{"compound": "NaLuPoTe", "space_group": "R3̄m", "system": "periodic 2/2 multilayer", "method": "DFT (PBEsol)", "elastic constant C33 [GPa]": 43.77, "elastic constant C44 [GPa]": 18.33, "Poisson's ratio (Hill average)": 0.244, "longitudinal speed of sound in a polycrystal [km/s]": 2.818, "transverse speed of sound in a polycrystal [km/s]": 1.639, "elastic Debye temperature [K]": 172.6}
{"compound": "NaAcPb2Se4", "space_group": "I4/mmm", "method": "DFT (PBEsol)", "elastic constant C33 [GPa]": 98.07, "elastic constant C44 [GPa]": 13.00, "highest zone-centre vibration of the computed cell [cm⁻¹]": 151.5, "Poisson's ratio (Hill average)": 0.284, "longitudinal speed of sound in a polycrystal [km/s]": 3.384, "transverse speed of sound in a polycrystal [km/s]": 1.859}
{"compound": "VNb₃C₂P₂", "space_group": "P3m1", "method": "DFT (PBEsol)", "elastic constant C33 [GPa]": 410.5, "elastic constant C44 [GPa]": 210.8, "Poisson's ratio (Hill average)": 0.237, "longitudinal speed of sound in a polycrystal [km/s]": 8.092, "transverse speed of sound in a polycrystal [km/s]": 4.748, "elastic Debye temperature [K]": 671.6}
{"compound": "Ni₆SiSb", "space_group": "P4/mmm", "method": "hybrid DFT (HSE06)", "elastic constant C33 [GPa]": 296.5, "elastic constant C44 [GPa]": 98.35, "Poisson's ratio (Hill average)": 0.322, "longitudinal speed of sound in a polycrystal [km/s]": 5.912, "transverse speed of sound in a polycrystal [km/s]": 3.032, "elastic Debye temperature [K]": 449.0}
{"compound": "ordered Hf₀.₅Zr₀.₅STe", "space_group": "P3̄m1", "method": "DFT (LDA)", "elastic constant C33 [GPa]": 63.42, "elastic constant C44 [GPa]": 19.05, "Poisson's ratio (Hill average)": 0.212}
{"compound": "InZrAg", "space_group": "P6₃/mmc", "method": "DFT (PBEsol)", "elastic constant C33 [GPa]": 163.9, "elastic constant C44 [GPa]": 51.25, "Drude plasma energy (mean over directions) [eV]": 4.521, "Drude plasma energy (in the basal plane) [eV]": 2.656, "Drude plasma energy (along c) [eV]": 6.870, "resistivity times mean free path, ρλ (mean over directions) [10⁻¹⁶ Ω m²]": 11.49}
{"compound": "KSrSb", "space_group": "P4/nmm", "method": "rVV10", "elastic constant C33 [GPa]": 29.47, "elastic constant C44 [GPa]": 4.41, "Poisson's ratio (Hill average)": 0.314, "longitudinal speed of sound in a polycrystal [km/s]": 2.848, "transverse speed of sound in a polycrystal [km/s]": 1.483, "elastic Debye temperature [K]": 140.5}
{"compound": "ordered Ba₀.₅Sr₀.₅AgSb", "space_group": "P3̄m1", "method": "DFT (r2SCAN)", "elastic constant C33 [GPa]": 56.77, "elastic constant C44 [GPa]": 26.04, "Poisson's ratio (Hill average)": 0.232, "longitudinal speed of sound in a polycrystal [km/s]": 3.680, "transverse speed of sound in a polycrystal [km/s]": 2.174, "elastic Debye temperature [K]": 230.4}
{"compound": "2H delafossite YCuO₂", "method": "DFT (r2SCAN)", "elastic constant C33 [GPa]": 289.6, "elastic constant C44 [GPa]": 13.90, "Poisson's ratio (Hill average)": 0.371}
{"compound": "SrAgLaIn", "space_group": "P4mm", "method": "DFT (PBEsol)", "elastic constant C33 [GPa]": 54.34, "elastic constant C44 [GPa]": 25.70, "Drude plasma energy (mean over directions) [eV]": 3.048, "Drude plasma energy (in the basal plane) [eV]": 3.400, "Drude plasma energy (along c) [eV]": 2.182, "resistivity times mean free path, ρλ (mean over directions) [10⁻¹⁶ Ω m²]": 19.07}
{"compound": "Hf₂Nb₂CN₃", "space_group": "P3̄m1", "method": "hybrid DFT (HSE06)", "elastic constant C33 [GPa]": 647.3, "elastic constant C44 [GPa]": 132.2, "Poisson's ratio (Hill average)": 0.253, "longitudinal speed of sound in a polycrystal [km/s]": 6.939, "transverse speed of sound in a polycrystal [km/s]": 3.993, "elastic Debye temperature [K]": 590.0}
{"compound": "Hf₂Ti₂N₃", "space_group": "I4/mmm", "method": "DFT (PBEsol)", "elastic constant C33 [GPa]": 357.8, "elastic constant C44 [GPa]": 136.4, "Poisson's ratio (Hill average)": 0.271, "longitudinal speed of sound in a polycrystal [km/s]": 6.371, "transverse speed of sound in a polycrystal [km/s]": 3.572, "elastic Debye temperature [K]": 518.0}
{"compound": "Ge₃SSe₅", "space_group": "P3m1", "method": "r2SCAN+rVV10", "elastic constant C33 [GPa]": 30.89, "elastic constant C44 [GPa]": 9.13, "Poisson's ratio (Hill average)": 0.261}
{"compound": "LaCu₂Si₃", "space_group": "P6/mmm", "method": "DFT (PBEsol)", "elastic constant C33 [GPa]": 229.8, "elastic constant C44 [GPa]": 52.39, "Poisson's ratio (Hill average)": 0.318, "longitudinal speed of sound in a polycrystal [km/s]": 5.424, "transverse speed of sound in a polycrystal [km/s]": 2.800, "elastic Debye temperature [K]": 372.2}
{"compound": "ordered ZrS₁.₅Te₀.₅", "space_group": "P3m1", "method": "rVV10", "elastic constant C33 [GPa]": 42.82, "elastic constant C44 [GPa]": 9.55, "Poisson's ratio (Hill average)": 0.254}
{"compound": "CaNiAuSi₂", "space_group": "I4̄m2", "method": "hybrid DFT (HSE06)", "elastic constant C33 [GPa]": 197.2, "elastic constant C44 [GPa]": 55.96, "Poisson's ratio (Hill average)": 0.307, "longitudinal speed of sound in a polycrystal [km/s]": 5.027, "transverse speed of sound in a polycrystal [km/s]": 2.655, "elastic Debye temperature [K]": 343.5}
{"compound": "Sr₂AgP", "space_group": "R3̄m", "method": "DFT (PBEsol)", "elastic constant C33 [GPa]": 33.02, "elastic constant C44 [GPa]": 20.10, "Poisson's ratio (Hill average)": 0.264, "longitudinal speed of sound in a polycrystal [km/s]": 3.512, "transverse speed of sound in a polycrystal [km/s]": 1.990, "elastic Debye temperature [K]": 208.2}
{"compound": "InAl4N5", "space_group": "R-3m", "method": "DFT (PBEsol)", "elastic constant C33 [GPa]": 585.3, "elastic constant C44 [GPa]": 157.5, "Poisson's ratio (Hill average)": 0.204, "longitudinal speed of sound in a polycrystal [km/s]": 9.504, "transverse speed of sound in a polycrystal [km/s]": 5.798, "elastic Debye temperature [K]": 912.2}
{"compound": "ZrTiSb", "space_group": "P4/nmm", "method": "DFT (PBEsol)", "elastic constant C33 [GPa]": 224.0, "elastic constant C44 [GPa]": 33.90, "Drude plasma energy (mean over directions) [eV]": 3.329, "Drude plasma energy (in the basal plane) [eV]": 3.756, "Drude plasma energy (along c) [eV]": 2.245, "resistivity times mean free path, ρλ (mean over directions) [10⁻¹⁶ Ω m²]": 17.73}
{"compound": "LaCdZnAl2", "space_group": "I-4m2", "method": "DFT (PBEsol)", "elastic constant C33 [GPa]": 123.0, "elastic constant C44 [GPa]": 55.50, "Drude plasma energy (mean over directions) [eV]": 4.442, "Drude plasma energy (in the basal plane) [eV]": 4.548, "Drude plasma energy (along c) [eV]": 4.221, "resistivity times mean free path, ρλ (mean over directions) [10⁻¹⁶ Ω m²]": 18.96}
{"compound": "LuTi₂Al₄", "space_group": "I4/mmm", "method": "DFT (PBEsol)", "elastic constant C33 [GPa]": 163.0, "elastic constant C44 [GPa]": 76.02, "highest zone-centre vibration of the computed cell [cm⁻¹]": 375.6, "Poisson's ratio (Hill average)": 0.231, "longitudinal speed of sound in a polycrystal [km/s]": 6.138, "transverse speed of sound in a polycrystal [km/s]": 3.631}
{"compound": "TiNbGe", "space_group": "P6̄2m", "method": "DFT (PBEsol)", "elastic constant C33 [GPa]": 245.5, "elastic constant C44 [GPa]": 103.1, "Poisson's ratio (Hill average)": 0.290, "longitudinal speed of sound in a polycrystal [km/s]": 6.236, "transverse speed of sound in a polycrystal [km/s]": 3.393, "elastic Debye temperature [K]": 446.4}
{"compound": "KNa₂YCl₆", "space_group": "R3", "method": "DFT (r2SCAN)", "elastic constant C33 [GPa]": 28.28, "elastic constant C44 [GPa]": 9.61, "Poisson's ratio (Hill average)": 0.324, "longitudinal speed of sound in a polycrystal [km/s]": 3.661, "transverse speed of sound in a polycrystal [km/s]": 1.868, "elastic Debye temperature [K]": 204.8}
{"compound": "SrSnTeO6", "space_group": "P312", "method": "PBE0-1/3", "elastic constant C33 [GPa]": 108.2, "elastic constant C44 [GPa]": 40.87, "Poisson's ratio (Hill average)": 0.289, "longitudinal speed of sound in a polycrystal [km/s]": 5.564, "transverse speed of sound in a polycrystal [km/s]": 3.030, "elastic Debye temperature [K]": 413.4}
{"compound": "V₇W", "space_group": "I4/mmm", "method": "DFT (PBEsol)", "elastic constant C33 [GPa]": 321.6, "elastic constant C44 [GPa]": 34.15, "Poisson's ratio (Hill average)": 0.394, "longitudinal speed of sound in a polycrystal [km/s]": 5.715, "transverse speed of sound in a polycrystal [km/s]": 2.392, "elastic Debye temperature [K]": 340.1}
{"compound": "HfTaNi₆", "space_group": "P6̄m2", "method": "DFT (PBEsol)", "elastic constant C33 [GPa]": 400.9, "elastic constant C44 [GPa]": 69.18, "Poisson's ratio (Hill average)": 0.316, "longitudinal speed of sound in a polycrystal [km/s]": 5.377, "transverse speed of sound in a polycrystal [km/s]": 2.788, "elastic Debye temperature [K]": 404.2}
{"compound": "TiNbIr₆", "space_group": "P4/mmm", "method": "DFT (PBEsol)", "elastic constant C33 [GPa]": 529.9, "elastic constant C44 [GPa]": 265.1, "Poisson's ratio (Hill average)": 0.243, "longitudinal speed of sound in a polycrystal [km/s]": 5.729, "transverse speed of sound in a polycrystal [km/s]": 3.340, "elastic Debye temperature [K]": 453.9}
{"compound": "TaRuCo", "space_group": "P6₃/mmc", "method": "DFT (PBEsol)", "elastic constant C33 [GPa]": 497.1, "elastic constant C44 [GPa]": 75.20, "Poisson's ratio (Hill average)": 0.323, "longitudinal speed of sound in a polycrystal [km/s]": 5.565, "transverse speed of sound in a polycrystal [km/s]": 2.849, "elastic Debye temperature [K]": 399.6}
{"compound": "GaGeSb", "space_group": "P3̄m1", "method": "DFT (LDA)", "elastic constant C33 [GPa]": 119.3, "elastic constant C44 [GPa]": 32.52, "Poisson's ratio (Hill average)": 0.252, "Vickers hardness (empirical estimate) [GPa]": 5.226, "longitudinal speed of sound in a polycrystal [km/s]": 4.304, "transverse speed of sound in a polycrystal [km/s]": 2.480}
{"compound": "WNi4", "space_group": "I4/m", "method": "DFT (PBEsol)", "elastic constant C33 [GPa]": 348.9, "elastic constant C44 [GPa]": 156.8, "highest zone-centre vibration of the computed cell [cm⁻¹]": 285.5, "Poisson's ratio (Hill average)": 0.321, "longitudinal speed of sound in a polycrystal [km/s]": 5.746, "transverse speed of sound in a polycrystal [km/s]": 2.948}
{"compound": "NbPd₄", "space_group": "I4/m", "method": "DFT (PBEsol)", "elastic constant C33 [GPa]": 289.8, "elastic constant C44 [GPa]": 113.0, "Poisson's ratio (Hill average)": 0.337, "longitudinal speed of sound in a polycrystal [km/s]": 5.301, "transverse speed of sound in a polycrystal [km/s]": 2.626, "elastic Debye temperature [K]": 356.5}
{"compound": "Cr₃N₂", "space_group": "R3̄m", "method": "DFT (PBEsol)", "elastic constant C33 [GPa]": 763.2, "elastic constant C44 [GPa]": 160.4, "Poisson's ratio (Hill average)": 0.257, "longitudinal speed of sound in a polycrystal [km/s]": 9.171, "transverse speed of sound in a polycrystal [km/s]": 5.245, "elastic Debye temperature [K]": 847.6}